Simulation summary

[DD-RSH-CAM] ordered In₀.₇₅Al₀.₂₅As (P4̄3m), W on the In site (WIn), an ordered alloy: W–As nearest-neighbour bond length for charge 0 = 2.51 Å, displacement of W from the lattice site in charge state 0 = 0.06 Å
[r2SCAN] α-quartz SiO₂ (P3₂21), N-Sn pair (NO–SnSi), charge -1: q_Bader(Si) for one atom 2.2 Å from the defect center = 3.16 e, O Bader charge averaged over 2 atoms located 2.5 Å from the center of the defect = -1.48 e, q_Bader(O) for one atom 2.6 Å from the defect center = -1.47 e, q_Bader(O) for one atom 3.0 Å from the defect center = -1.63 e, q_Bader(O) for one atom 3.1 Å from the defect center = -1.62 e, q_Bader(O) for one atom 3.3 Å from the defect center = -1.63 e
[r2SCAN] ordered Ge₀.₂₅Si₀.₇₅ (P4̄m2), Mg on the Ge site (MgGe), an ordered alloy (remark: the spin is unsure): number of unpaired electrons (q = -1) = 1, number of unpaired electrons (q = -2) = 0.0, μ_Mg in the PAW sphere at defect charge state q = -1 = 0.02 μB
[DD-r2SCAN] bixbyite In₂O₃, Ta on the In site (TaIn), in its lowest form at each charge (remark: not checked against measurements): lowest diagonal component of the elastic dipole tensor in its principal axes, for charge state +2 and a Fermi level at the valence band edge (positive if it swells the crystal) = -2.3 eV, intermediate principal double-force moment of the defect (elastic dipole, positive = expansive), charge +2, Fermi level at the top of the valence band = -2.1 eV, highest principal component of the elastic dipole tensor, P_max (charge state +2, Fermi level at the valence band maximum, positive for expansion of the host) = -1.6 eV
[r2SCAN ΔSCF on r2SCAN+rVV10 geometries] bare Ir(111), Cl atom (in AlCl2; bonded to Al, and to Ir of the surface) of the adsorbed product of the step AlCl3 → AlCl2* + Cl*, coverage 0.98 per nm² (remark: its lab check passed, but had no case like this; the product may have lower forms): Cl 2p3/2 BE (vs. E_F, one-point calibration to experiment) = 198.44 eV
[r2SCAN-D4/SMD//B3LYP-D4 with no outer waters] substitution of H₂O in [Ni(H₂O)₆]²⁺ by Cl⁻ to give [NiCl(H₂O)₅]⁺ in water (remark: the same calculation in ωB97M-V/SMD missed its lab check; the method's mean absolute error on like measurements is 8.8 log units): log10 of the association constant at 25 °C = 9.6
[HSE06 on r2SCAN geometries] amorphous gallium-zinc oxide (1:5 Ga:Zn), Ga atom (neighbours O at 1.80, 1.84, 1.89 and 1.89 Å; nearest metal Zn at 2.65 Å; 3.98 Å from the defect) at an O vacancy holding one H (charge 0; as H on metal; the missing O was bonded to 4 Zn; nearest metals Zn at 1.8 Å, Zn at 1.8 Å, Zn at 2.2 Å, Zn at 2.7 Å and Zn at 3.3 Å) (remark: not checked against measurements; a learned potential made the glass; it may ionize in a larger cell; this method's Ga and In couplings were 30 to 70% too small in two measured radicals; the isotropic part lacks core polarization; this form is never the stable one in HSE06): ⁶⁹Ga Fermi-contact hyperfine constant = 94.0 MHz, smallest-magnitude principal component of the ⁶⁹Ga HFC tensor = 91.0 MHz, intermediate-magnitude principal value of the ⁶⁹Ga hyperfine tensor = 91.0 MHz, ⁶⁹Ga hyperfine principal value (largest in magnitude) = 101 MHz
[HSE06 on r2SCAN geometries] low-density amorphous InGaZnO₄ (5.53 g/cm³), In atom (neighbours O at 2.02, 2.03, 2.05, 2.21 and 2.44 Å; nearest metal Ga at 3.14 Å; 4.86 Å from the defect) at an O vacancy (charge +1; the missing O was bonded to 2 In and 2 Ga; nearest metals Ga at 1.9 Å, In at 2.1 Å, Ga at 2.5 Å, In at 2.6 Å and Ga at 3.4 Å) (remark: a learned potential made the glass; this form is never the stable one in HSE06): s-channel spin population in the atom's projector augmented-wave sphere = 0.004 electrons, p-orbital spin population in the atom's PAW sphere = 0.003 electrons, d-projected spin population within the atomic PAW sphere = 0.000 electrons
[ωB97M-V//ωB97X-D3(BJ)] the gas-phase dissociation AsO2(OH)⁺ → AsO2 + OH⁺ (remark: not checked against measurements): ΔE_diss(0 K) = 4.61 eV
[r2SCAN+rVV10//rev-vdW-DF2] AlH(N(CH₃)₂)* → AlH* + N(CH₃)₂* on Al/Co-terminated CoAl(110) (remark: the same calculation in rev-vdW-DF2 missed its lab check; the slab's lower magnetic state isn't used): activation energy from the adsorbed reactant = 1.33 eV
[r2SCAN] a-In-Ga-O (In:Ga = 1:5) containing an F_i defect, charge -1, as a fluoride ion, with F bonded to Ga at 2.03 Å, Ga at 2.09 Å (remark: a learned potential made the glass): highest harmonic vibrational frequency of the defect atoms (host fixed) = 383 1/cm, QTAIM charge of that F atom = -0.80 e
[rev-vdW-DF2] Si(CH3)3(N(C(CH3)(NCH(CH3)2))(CH(CH3)2)) adsorbed on Cu(111): ΔE_ZPE upon adsorption = -0.03 eV, net adsorbate charge (Bader partitioning of the electron density) = -0.04 e, ΔΦ upon adsorption (1 adsorbate per 1.41 nm²) = -0.46 eV, largest harmonic frequency of the adsorbed species = 3038 1/cm
[r2SCAN + T-matrix and Boltzmann transport] 3C-SiC, Ni on the Si site (NiSi), charge -1, 3 unpaired electrons, no free-carrier scattering, 1e20 defects/cm³ (remark: this method missed its lab check on dopants that give free carriers; the defect's scattering is probably a little low; leaves out scattering by the defect's spin or reorientation; may not be converged in the phonon mesh): lattice contribution to thermal conductivity at 300 K including boundary scattering with L_b = 20 nm = 29.8 W m⁻¹ K⁻¹, lattice contribution to thermal conductivity at 300 K including boundary scattering with L_b = 100 nm = 65.5 W m⁻¹ K⁻¹, lattice contribution to thermal conductivity at 300 K including boundary scattering with L_b = 1000 nm = 117 W m⁻¹ K⁻¹
[harmonic transition-state theory on rev-vdW-DF2] splitting of adsorbed NH₂NH into adsorbed NH₂N and one hydrogen adatom on the nitrogen-terminated (101̄1) plane of epsilon-phase TaN (remark: this method missed its lab check on barriers): log10 k_fwd (s⁻¹) at 200 °C = 5.4, log10 k_fwd (s⁻¹) at 300 °C = 6.8, log10 k_fwd (s⁻¹) at 400 °C = 7.7, log10 of the reverse rate coefficient in s⁻¹ per surface site at 300 °C, for unit coverages of the reacting species = -1.4
[CCSD(T)//PBE0-D3(BJ)] gas-phase reaction CH3NH2 → CH3 + NH2: ΔH_298K of reaction = 347.5 kJ/mol
[r2SCAN] alpha-Ge, Ti on a lattice site (TiGe), in its lowest form at each charge: principal value of the isotropic elastic dipole tensor, P, for q = 0 (positive = expansive) = 3.4 eV
[r2SCAN+rVV10] one Ga adatom on free-standing monolayer h-BN carrying a single Stone-Wales defect, at its deepest site (remark: the atom heals the defect): height relative to the layer mid-plane (negative below) = 2.73 Å, Bader charge of Ga = 0.06 e, Hirshfeld spin population of Ga, N↑ − N↓ = 0.77 μB, net spin magnetization = 1 μB, shortest gallium–nitrogen distance = 2.72 Å, shortest gallium–boron distance = 3.02 Å
[ωB97M-V//r2SCAN+rVV10] HCOOH on amorphous Al₂O₃ bearing 7.2 nm⁻² F, coverage 0.90 per nm², intact (remark: not checked against measurements; one small patch, and a learned potential made the glass; the surface is metastable, as it has a lower form): adsorption energy (negative if bound) = -1.70 eV
[r2SCAN + a Boltzmann size-effect model] NiAs-type CuSn, (10-10) top surface, current in that plane and perpendicular to [-12-10], single crystal with fully diffuse surfaces (remark: not checked against measurements; its bulk resistivity comes from a calculation that missed its lab check): resistivity at 295 K for a film thickness of 5 nm = 16.3 micro-ohm cm, resistivity at 295 K for a film thickness of 10 nm = 12.1 micro-ohm cm, resistivity at 295 K for a film thickness of 20 nm = 9.56 micro-ohm cm
[rev-vdW-DF2] the reaction SiI2* → SiI* + I* on Ni-terminated δ-Ni2Si(100) (axes b < a < c) (remark: the saddle has no imaginary mode on a rigid slab): d_TS(I-Si), breaking bond = 3.65 Å, total net Bader charge of the adsorbed species in the TS geometry = -0.04 e, zero-point vibrational energy correction to the forward reaction barrier = 0.00 eV
[r2SCAN ΔSCF on r2SCAN+rVV10 geometries] clean Ru(0001), Cl atom (in AlCl2; bonded to Al) of reacted AlCl3 (split into AlCl2 (on Ru) and Cl (on Ru)), coverage 0.99 per nm² (remark: not checked against measurements; other products may be lower): BE(Cl 2p3/2) + Φ(adsorbate-free surface) − BE(Cl 2p3/2, Cl bonded to Al in AlCl₃ gas) = -3.04 eV, initial-state component of the Cl 2p3/2 binding energy shift with respect to Cl bound to Al in gaseous AlCl₃, vacuum-referenced by adding the adsorbate-free surface's work function = -0.85 eV, final-state component ΔE_final of the Cl 2p3/2 shift from Cl bonded to Al in AlCl₃ gas, after addition of the work function of the surface without adsorbate = -2.19 eV
[ωB97M-V//ωB97X-D3(BJ)] CO⁺ + Fe(CO)₂(PH₃) + 2e⁻ fragmentation channel of gas-phase Fe(CO)₃(PH₃) under electron impact (remark: not checked against measurements; the double hybrid and the other functionals disagree; a ground state's spin is unsure): 0 K thermochemical threshold energy = 15.62 eV
[ωB97M-V//ωB97X-D3(BJ)] vapor-phase elimination of atomic Cl from Si(SiCl₃)Cl₂ to give Si(SiCl₃)Cl (remark: not checked against measurements): bond strength (BDE, 0 K) = 3.35 eV
[HSE06] A-type La₂O₃, Cr on the La site (CrLa): Cr–O nearest-neighbour bond length for charge 0 = 1.86 Å, displacement of Cr from the lattice site in charge state 0 = 0.70 Å, Cr–O nearest-neighbour bond length for charge -1 = 1.99 Å, displacement of Cr from the lattice site in charge state -1 = 0.96 Å, Cr–O nearest-neighbour bond length for charge -3 = 1.99 Å, displacement of Cr from the lattice site in charge state -3 = 1.02 Å